Calculations on an O atom (bonded to 2 In and 2 Zn; 3.46 Å from the defect) at an O vacancy (charge +2; the missing O was bonded to 2 In and 2 Zn; nearest metals Zn at 1.7 Å, In at 2.2 Å, In at 2.3 Å, Zn at 2.9 Å and Zn at 3.2 Å) in amorphous In-Zn oxide (In:Zn = 1:2) with DFT (r2SCAN) (remark: not checked against measurements; a learned potential made the glass; without the cell's charged background, about 0.2 eV higher per unit of positive charge; with the core hole its sign may differ) yield an initial-state O 1s binding-energy shift (relative to its element's mean in the defect-free film) of 0.45 eV and an initial-state O 1s binding-energy shift (relative to the same atom without the defect) of -0.14 eV. Calculations on an O atom (bonded to 4 In; to 3 In, 1 Ga and 1 Zn without the defect; 1.73 Å from the defect) at an O vacancy (charge +2; the missing O was bonded to 4 In; nearest metals In at 2.2 Å, In at 2.4 Å, In at 2.5 Å, In at 2.8 Å and Zn at 3.3 Å) in amorphous multicomponent oxide with In, Ga and Zn cations in a mole ratio of 3:1:1 with DFT (r2SCAN) (remark: not checked against measurements; a learned potential made the glass; includes a lasting rearrangement of the glass; without the cell's charged background, about 0.2 eV higher per unit of positive charge; with the core hole its sign may differ) yield an initial-state O 1s binding-energy shift (relative to its element's mean in the defect-free film) of 0.35 eV and an initial-state O 1s binding-energy shift (relative to the same atom without the defect) of 0.27 eV. With DFT (r2SCAN), we obtain for an O atom (bonded to 2 In and 1 Ga; 2.99 Å from the defect) at an O vacancy (charge 0; the missing O was bonded to 3 Ga; nearest metals Ga at 1.4 Å, Ga at 1.9 Å, Ga at 2.3 Å, In at 3.4 Å and Ga at 3.7 Å) in a-In-Ga-O (cation ratio In:Ga = 1:1) (remark: not checked against measurements; a learned potential made the glass; with the core hole its sign may differ) an initial-state O 1s binding-energy shift (relative to its element's mean in the defect-free film) of -0.41 eV and an initial-state O 1s binding-energy shift (relative to the same atom without the defect) of -0.20 eV. Calculations on an O atom (neighbours Ga at 1.85 Å (which has 5 O), Ga at 2.00 Å (6 O), In at 2.13 Å (6 O); 2.84 Å from the defect) at interstitial H (charge -1; as H on metal; nearest metals Ga at 1.5 Å, Ga at 2.6 Å, Ga at 2.6 Å, In at 2.9 Å and Zn at 3.2 Å) in amorphous In-Ga-Zn oxide (In:Ga:Zn = 1:4:1) with DFT (r2SCAN) (remark: not checked against measurements; a learned potential made the glass; usually not the lowest form at this charge; includes a lasting rearrangement of the glass; without the cell's charged background, about 0.2 eV higher per unit of positive charge; with the core hole its sign may differ) yield an initial-state O 1s binding-energy shift (relative to its element's mean in the defect-free film) of -0.32 eV and an initial-state O 1s binding-energy shift (relative to the same atom without the defect) of -0.29 eV. Calculations on an O atom (bonded to 2 In and 2 Ga; 2.73 Å from the defect) at an O vacancy with two H 2.2 and 4.7 Å away (charge +2; as one H on metal and a hydroxyl; the missing O was bonded to 2 In, 1 Ga and 1 Zn; the metals nearest to the vacant site are Zn at 2.0 Å, Ga at 2.1 Å, In at 2.5 Å, In at 2.9 Å and Ga at 3.2 Å) in amorphous multicomponent oxide with In, Ga and Zn cations in a mole ratio of 1:2:1 with DFT (r2SCAN) (remark: not checked against measurements; a learned potential made the glass; without the cell's charged background, about 0.2 eV higher per unit of positive charge; with the core hole its sign may differ) yield an initial-state O 1s binding-energy shift (relative to its element's mean in the defect-free film) of -0.03 eV and an initial-state O 1s binding-energy shift (relative to the same atom without the defect) of 0.06 eV. With DFT (r2SCAN), we obtain for an O atom (bonded to 4 In; 3.02 Å from the defect) at an O vacancy holding one H (charge +1; as H on metal; the missing O was bonded to 2 In and 1 Ga; nearest metals Ga at 1.8 Å, In at 2.2 Å, In at 2.3 Å, In at 3.6 Å and Ga at 3.7 Å) in amorphous multicomponent oxide with In, Ga and Zn cations in a mole ratio of 3:2:1 (remark: not checked against measurements; a learned potential made the glass; without the cell's charged background, about 0.2 eV higher per unit of positive charge; with the core hole its sign may differ) an initial-state O 1s binding-energy shift (relative to its element's mean in the defect-free film) of 0.26 eV and an initial-state O 1s binding-energy shift (relative to the same atom without the defect) of 0.18 eV. With DFT (r2SCAN), we obtain for an O atom (bonded to 1 In and 2 Ga; 3.29 Å from the defect) at an O vacancy (charge +2; the missing O was bonded to 2 In and 2 Ga; nearest metals Ga at 2.2 Å, Ga at 2.3 Å, In at 2.3 Å, In at 2.4 Å and Ga at 3.6 Å) in amorphous In-Ga oxide (In:Ga = 3:1) (remark: not checked against measurements; a learned potential made the glass; without the cell's charged background, about 0.2 eV higher per unit of positive charge; with the core hole its sign may differ) an initial-state O 1s binding-energy shift (relative to its element's mean in the defect-free film) of -0.33 eV and an initial-state O 1s binding-energy shift (relative to the same atom without the defect) of 0.06 eV. With DFT (r2SCAN), we obtain for an O atom (bonded to 3 Ga; 2.86 Å from the defect) at an O vacancy holding one H (charge -1; as H on metal; the missing O was bonded to 1 In and 2 Ga; nearest metals Ga at 1.7 Å, In at 1.8 Å, Ga at 2.1 Å, Ga at 3.0 Å and Ga at 3.5 Å) in amorphous multicomponent oxide with In, Ga and Zn cations in a mole ratio of 2:3:1 (remark: not checked against measurements; a learned potential made the glass; the structure isn't a minimum in HSE06; metals trap two of the electrons, and in HSE06 such forms are almost never as stable as charge +1; includes a lasting rearrangement of the glass; without the cell's charged background, about 0.2 eV higher per unit of positive charge; with the core hole its sign may differ) an initial-state O 1s binding-energy shift (relative to its element's mean in the defect-free film) of 0.93 eV and an initial-state O 1s binding-energy shift (relative to the same atom without the defect) of 0.39 eV.